DFT results

(001) aluminum surface, 6.1 Å film
functional: DFT (PBE)
surface energy γ: 0.98 J/m^2
experiment: Al (Fm-3m): mean surface energy 0.98 J/m² (crystal-vapor)

MnAs (Pnma), (100) surface, 5.4 Å film
functional: DFT (PBE)
remark: doubtful: it includes the strain energy of another functional's geometry
surface energy γ: 1.57 J/m^2

(100) GeSc2Te4 surface (I-4m2, tetragonal), 5.9 Å film
functional: DFT (PBE)
surface energy γ: 0.13 J/m^2

rammelsbergite (nickel diarsenide), (100) face, 7.0 Å film
functional: DFT (PBEsol)
remark: doubtful: it includes the strain energy of another functional's geometry
surface energy γ: 1.51 J/m^2

(10-10) WMoSi2 surface (P-3m1, trigonal), 8.1 Å film
functional: PW91
remark: doubtful: it includes the strain energy of another functional's geometry
surface energy γ: 2.09 J/m^2

(010) Sn2Sb2Se5 surface (Cm, monoclinic), 8.9 Å film
functional: WC
surface energy γ: 0.31 J/m^2

(11-20) RbKCl2 surface (R-3m, rhombohedral), 9.0 Å film
functional: DFT (PBE)
remark: doubtful: it includes the strain energy of another functional's geometry
surface energy γ: 0.31 J/m^2

CoCuSn2 (P-3m1), (10-10) surface, 6.9 Å film
functional: DFT (PBEsol)
surface energy γ: 1.23 J/m^2

(010) CuGaSeTe surface (Cc, monoclinic), 4.2 Å film
functional: MACE-MPA-0 (machine-learned potential)
surface energy γ: 0.29 J/m^2

Ga2S3 (R-3), (11-20) surface, 12.4 Å film
functional: r2SCAN meta-GGA
remark: doubtful: the cells may differ in a second way, such as a distortion that only some of them made, so their differences needn't come from the stated change
surface energy γ: -0.22 J/m^2

(10-10) Sc2InN3 surface (P-3m1, trigonal), 11.2 Å film
functional: r2SCAN meta-GGA
remark: doubtful: it includes the strain energy of another functional's geometry
surface energy γ: 3.12 J/m^2

(110) L21 Ru2TiSn surface, 4.4 Å film
functional: DFT (PBEsol)
surface energy γ: 2.10 J/m^2

Ag (Fm-3m), (001) surface, 10.4 Å film
functional: PET-MAD-S 1.6 (machine-learned potential)
surface energy γ: 1.04 J/m^2
experiment: Ag (Fm-3m): mean surface energy 1.14 J/m²

TiNbGe4 (Amm2), (010) surface, 3.7 Å film
functional: DFT (PBE)
surface energy γ: 1.41 J/m^2

(100) Ru3Ga surface (I4/mmm, tetragonal), 3.7 Å film
functional: MACE-MPA-0 (machine-learned potential)
surface energy γ: 1.99 J/m^2

(11-20) Ir2Pd2GeSi surface (P3m1, trigonal), 6.2 Å film
functional: DFT (PBE)
surface energy γ: 1.46 J/m^2

Nb4Ta2C3 (C2/m), (100) surface, 8.1 Å film
functional: PET-OMat-S (machine-learned potential)
surface energy γ: 3.12 J/m^2

TiMo5 (P2/m), (100) surface, 8.2 Å film
functional: EAM (force field)
surface energy γ: 2.59 J/m^2

(100) B3N2As surface (Imm2, orthorhombic), 8.6 Å film
functional: DFT (PBE)
surface energy γ: 0.12 J/m^2

(11-20) CdNiO2 surface (P3m1, trigonal), 9.8 Å film
functional: DFT-LDA
surface energy γ: 0.63 J/m^2

K2NaCl3 (I4/mmm), (110) surface, 12.4 Å film
functional: PET-OMat-S (machine-learned potential)
surface energy γ: 0.09 J/m^2

IrCoSi2 (P21), (100) surface, 9.1 Å film
functional: PET-OMat-S (machine-learned potential)
surface energy γ: 1.97 J/m^2

(100) TiWTe8 surface (P422, tetragonal), 19.3 Å film
functional: PET-MAD-S 1.6 (machine-learned potential)
surface energy γ: 0.04 J/m^2

(100) Cd3F2Br4 surface (I4/mmm, tetragonal), 11.9 Å film
functional: PET-MAD-S 1.6 (machine-learned potential)
surface energy γ: 0.17 J/m^2